crystal  space group  case  theory  remark  result
CoAg  P3m1  -1.5% biaxial strain in the (0001) plane  SevenNet-l3i5 (machine-learned potential)  -  energy relative to the unstrained cell 5.694 meV/atom; mean in-plane stress, positive in tension -4.393 GPa
ordered W0.5Mo0.5O3  #74  ε_biax = +1% in the (100) plane, all other strains zero  DFT-LDA  -  energy relative to the unstrained cell 4.199 meV/atom; mean in-plane stress, positive in tension 4.761 GPa
ScInN2  R-3m  -1% biaxial strain in the (0001) plane  DFT (PBE)  -  energy relative to the unstrained cell 3.255 meV/atom; mean in-plane stress, positive in tension -4.303 GPa
NbRu  #123  [110] axis strained uniaxially by +1.2%  DFT (PBEsol)  doubtful  energy relative to the unstrained cell 0.977 meV/atom
FeMoPBi  #156  under +2.25% shear between [0001] and [1-100]  SCAN  doubtful: it includes the strain energy of another functional's geometry  energy relative to the unstrained cell 2.538 meV/atom
Pd5InAs  #123  under biaxial strain of +1% in the (001) plane  MACE-MPA-0 (machine-learned potential)  -  energy relative to the unstrained cell 1.682 meV/atom; mean in-plane stress, positive in tension 1.589 GPa
Tl6SiGeF14  Cmmm  -1.2% biaxial strain in the (100) plane  r2SCAN meta-GGA  -  energy relative to the unstrained cell 1.558 meV/atom; mean in-plane stress, positive in tension -0.884 GPa
Fe8Co7Ni  P4/mmm  +2% biaxial strain in the (001) plane  MEAM (force field)  -  energy relative to the unstrained cell 3.993 meV/atom; mean in-plane stress, positive in tension 2.860 GPa